DFT results

The (001) surface of Pd3AsS5 (space group P21/c) was studied in RPBE (remark: relaxed again to a c axis 18% longer than its try's), where its RPBE ΔE_ads(*H) equals -0.32 eV.
Within r²SCAN, MnPtAl (space group P63/mmc) is found to have a compression modulus of 154 GPa.
Within G0W0@r2SCAN, before the exciton, columbite-type tin dioxide is found to have a calculated fundamental gap from G0W0 without electron–hole interaction of 3.70 eV.
Sr2MgFeSi4O12 (space group I4) was studied in r²SCAN (remark: the magnetic order is undecided), where its net spin moment equals 0.20 μB/atom.
cadmium indium telluride (space group P-42m, tetragonal) was studied in r2SCAN+rVV10, where its calculated density equals 5.72 g/cm^3, its signed distance to the hull of all other phases (positive above) equals -14 meV atom⁻¹ and its cohesion energy equals 2.85 eV/atom. When CdIn2Te4 (defect chalcopyrite, I-4) is measured, the density is 5.9 g/cm³.
A dilute Cu solute in Re5B6 (space group P63/mmc) was studied in r²SCAN, where its enthalpy of solution of Cu equals 3.11 eV, its enthalpy of solution of Cu at saturation equals 3.11 eV, its volume change per Cu solute atom equals -0.6 Å3 and its solution enthalpy difference (at saturation minus from the element) equals 0.00 eV.
K₂MgBeP₂ (space group Ibam, orthorhombic) was studied in r²SCAN, where its calculated bandgap energy equals 2.06 eV.
Within r²SCAN, NdPa2O6 (space group P-3m1) is found to have a formation enthalpy of -3.93 eV/atom.
Within r²SCAN, Ti₂₇N₂₈ (space group P-3m1, trigonal) is found to have a volume of 9.5 Å³/atom.
Within GGA-PBEsol, YRhZrRuTe₂ (space group R3m, rhombohedral) is found to have a compression modulus of 128 GPa.
Within r2SCAN, against HSE06's band edges, a P atom occupying a S lattice site in Mg₂CdZnS₄ (space group Pmn2₁, orthorhombic) is found to have a defect donor level below the conduction band edge of 2.81 eV, an acceptor level above the VBM of 1.48 eV, an ionisation energy of the defect's deepest level with respect to the closer band edge of 1.48 eV, a peak position of the acceptor luminescence band of 1.47 eV and a classical capture barrier height in the configuration coordinate diagram of 0.91 eV.
Zn₂Si₅O₁₂ (space group P1, triclinic) was studied in r²SCAN, where its net spin moment equals 0.00 μB/atom.
Within HSE, Al₃VO₆ (space group R3, rhombohedral) is found to have a volume of 8.9 Å³/atom.
Within r²SCAN, SiB₁₂C₂ (space group Cm, monoclinic) is found to have a compression modulus of 222 GPa.
Within r²SCAN, Hf₂(CN₂)N₂ (10-11) (space group P-3m1, trigonal) is found to have a ΔE_ads of undissociated H₂ at the r²SCAN level of -0.13 eV.
YZrN2 (space group R-3m) was studied in r²SCAN, where its formation enthalpy equals -1.95 eV/atom.